Crystal	Symmetry	Functional	Site moments (Mn) [μB]
MnV3(PO4)4	Pm	r²SCAN	3.68